We ran DFT (r2SCAN) on neutral Zn_{i} in MgHg2Zn3S6 in Cm (24-atom cell, μ_i = μ_i(pure element)) and found that its formation energy is 1.14 eV. When Cu2As in P4/nmm is calculated with DFT (PBEsol), the density of states within about 0.2 eV of the Fermi level is 0.324 states/eV per atom.